DFT results

Compound; System; Functional; Remark; Ground-state IAO charge of Ga [e]
commensurately strained Al₀.₂₅Ga₀.₇₅N on (0001) GaN; "Ga atom (bonded to 1 H at 1.68 Å and 3 N at 1.91 to 1.93 Å; bonded to the added H; 0.9 Å into the GaN from the interface at the Ga face (0001) of GaN) at an N vacancy with added H (charge 0; 0.9 Å into the GaN from the interface at the Ga face (0001) of GaN) in a stack"; HSE06 hybrid DFT; "one small model of the interface; the alloy is an ordered stand-in"; 0.79
Si3N4 on the polar faces of GaN; "Ga atom (bonded to 3 N at 1.95 to 1.99 Å and 1 Ga at 2.84 Å; 1.9 Å from the defect's centre; 6.0 Å into the GaN from the interface at the Ga face (0001) of GaN) at an N vacancy (charge 0; spin moment 1 μB; 6.0 Å into the GaN from the interface at the N face (000-1) of GaN) in a stack"; HSE06 hybrid DFT; one small model of the interface; 0.62
Si₃N₄ on polar Al₀.₂₅Ga₀.₇₅N surfaces; "Ga atom (bonded to 3 N at 1.95 to 2.02 Å; 1.8 Å from the defect's centre; 4.0 Å into the Al0.25Ga0.75N from the interface at the N face (000-1) of Al0.25Ga0.75N) at an N vacancy (charge -1; 3.3 Å into the Al0.25Ga0.75N from the interface at the N face (000-1) of Al0.25Ga0.75N) in a stack"; HSE06 hybrid DFT; one small model of the interface; 0.60
all-amorphous SiO₂-on-InGaZnO₄ stack; "Ga atom (bonded to 4 O at 1.81 to 1.89 Å; 2.2 Å from the defect's centre; 4.4 Å into the amorphous InGaZnO4 from the interface) at a Ga vacancy with added 2 H (charge -1; 2.4 Å into the amorphous InGaZnO4 from the interface) in a stack"; HSE06 hybrid DFT; "one small model of the interface; includes a wider rearrangement of the stack; atoms move off their sites"; 1.10